r2SCAN predicts that rhombohedral yttrium sulfate (Y2(SO4)3) in R-3c has a net magnetic moment μ of 0.00 μB/atom.

Experimentally, VO(SO4) (P4/n) has a density of 3.36 g/cm³ (α, powder, X-ray density). r2SCAN predicts that α-VO(SO4) in P4/n has a density of 3.40 g/cm³, a formation energy with respect to competing phases of 15 meV/atom and a cohesive energy Ec of 5.03 eV per atom.

r2SCAN predicts that tetragonal Ta4FeSiB2 in I4/mcm has a net magnetic moment μ of 0.00 μB/atom.

r2SCAN predicts that the rhombohedral hafnium tantalum carbide Hf3Ta2C5(10-110) surface in R-3m has an energy of hydrogen adsorption with the regularized-restored SCAN (r²SCAN) functional of -0.24 eV.

r2SCAN gives monoclinic Ag16Cd7Mn2Sn7Te24S6I2 in Cm a net magnetic moment μ of 0.00 μB/atom.

r2SCAN predicts that the (111) surface of ZrNbN2 in P4/nmm has a surface formation energy of 1.66 J m⁻².

r2SCAN+rVV10 gives Sr8SiBi2Te3 in C2 a calculated band gap Eg of 1.28 eV.

r2SCAN+rVV10 predicts that orthorhombic Li7Be4Mo9Si14N36 in Amm2 has a calculated band gap Eg of 0.00 eV.

r2SCAN predicts that the (101) surface of SrZnO2 in Pnma has an adsorption energy of undissociated H2 with the run's XC functional of -0.10 eV.

r2SCAN gives rhombohedral TlBaBi2Nb3O12 in R32 a net magnetic moment μ of 0.00 μB/atom.

r2SCAN+rVV10 gives the monoclinic silver tungsten sulfide Ag2W5S12(012) surface in P2 (remark: may be polar) a surface formation energy of 0.76 J m⁻².

r2SCAN+rVV10 gives orthorhombic NaLi2Ga2O3(BO3) in Cmc2_1 an E_f of -2.29 eV per atom.

r2SCAN+rVV10 gives Rb3NaSrCl6 in R-3c an incompressibility of 18 GPa.

r2SCAN predicts that the monoclinic hafnium nitride Hf6N5(131) surface in C2/m has a surface formation energy of 1.63 J m⁻².

r2SCAN gives the (110) surface of MgZn3Te4 in P-43m a surface formation energy of 0.32 J m⁻².

r2SCAN gives tetragonal V6TcRu intermetallic in I4/mmm an E_f of -0.33 eV per atom.

r2SCAN predicts that the (10-12) surface of SrSi4O9 in P-6c2 has a surface formation energy of 1.29 J m⁻².

r2SCAN+rVV10 predicts that monoclinic thallium scandium sulfide TlSc3S5 in C2/m has a net magnetic moment μ of 0.00 μB/atom.

r2SCAN predicts that hexagonal copper zirconium nitride Cu5Zr12N18 in P-62m has an incompressibility of 179 GPa.

r2SCAN+rVV10 gives RbLi2Bi2SbSe3S3 in C2/m a mean atomic volume of 27.1 Å³/atom.

r2SCAN gives trigonal KCu14Ag3 intermetallic in P-3m1 a density of 6.98 g/cm³, a formation energy with respect to competing phases of 58 meV/atom, a cohesive energy Ec of 3.50 eV per atom and a total density of states (TDOS) at EF of 0.30 per eV per atom.

r2SCAN predicts that the monoclinic silver niobium oxide Ag2Nb7O19(20-1) surface in C2 has a surface formation energy of 0.84 J m⁻².

HSE06 gives Cs2CaI4 in I4/mmm a calculated min. direct gap of 4.94 eV.

HSE06 predicts that KIn2VN4 in P3121 has a calculated band gap Eg of 2.47 eV.